Calculated properties

wurtzite GaN with 16.7% Zn and 16.7% Ge on the cation sublattice, zero stress, single Ga₃₂Zn₈Ge₈N₄₈ SQS, homogeneous polarization switching via the nonpolar h-BN-like phase by HSE06 on r²SCAN+rVV10 geometries (remark: not checked against measurements) -> switching barrier 463.3 meV per formula unit
polar Pca2₁ Hf₀.₇₅Zr₀.₂₅O₂ containing Ba on 3.12% of cation sites together with compensating O-site vacancies on 1.56% of O sites, no applied stress, Hf₂₃Zr₈BaO₆₃ quasirandom supercell (one configuration), homogeneous reversal via polar-spacer layer interchange by PBEsol (remark: not checked against measurements; another path to the same state is lower) -> switching barrier 93.7 meV per formula unit
wurtzite GaN with 16.7% Zn and 16.7% Zr on the cation sublattice, (0001) film under -2% biaxial strain, one quasirandom Ga₃₂Zn₈Zr₈N₄₈ supercell, lowest of the unconstrained polarization-reversal paths found, 48 f.u. reversed by LDA (remark: not checked against measurements) -> switching barrier 103.9 meV per formula unit
Lu-substituted wurtzite GaN (33.3% cation-site substitution), (0001) film under -2% biaxial strain, one quasirandom Ga₃₂Lu₁₆N₄₈ supercell, lowest of the unconstrained polarization-reversal paths found, 48 f.u. reversed by PBEsol (remark: not checked against measurements) -> switching barrier 72.1 meV per formula unit